Simulation summary

compound & case & theory & remark & threshold defect concentration (lowering the lattice thermal conductivity at 300 K by 10%) [cm⁻³] & threshold defect concentration (lowering the lattice thermal conductivity at 300 K by 50%) [cm⁻³] \\
\hline
3C-silicon carbide & sulfur at the carbon position, q = +2, without phonon-carrier scattering & PBEsol (partly with r2SCAN force constants) + T-matrix and Boltzmann transport & the same calculation in r2SCAN missed its lab check on dopants that give free carriers; the defect's scattering is probably a little low; may not be converged in the phonon mesh & 9.5e+18 & 2.1e+20 \\